DFT results

Calculations on BaFe4B4 (P42/n) with PBEsol, with faces that a learned potential relaxed and DFT didn't yield an E_form of a 5 nm particle from MLFF-relaxed slabs not re-relaxed in DFT of -0.064 eV/atom. With r2SCAN+rVV10, with faces that a learned potential relaxed and DFT didn't, we obtain for strontium zinc sulfide (SrZn4S5) (P213) an E_form of a 5 nm particle from MLFF-relaxed slabs not re-relaxed in DFT of -1.086 eV/atom. With r2SCAN+rVV10, with faces that a learned potential relaxed and DFT didn't, we obtain for CaGe2As2 (R-3m) an E_form of a 5 nm particle from MLFF-relaxed slabs not re-relaxed in DFT of -0.386 eV/atom. Calculations on Al5La3O12 garnet with r2SCAN, with faces that a learned potential relaxed and DFT didn't yield an E_form of a 5 nm particle from MLFF-relaxed slabs not re-relaxed in DFT of -3.325 eV/atom.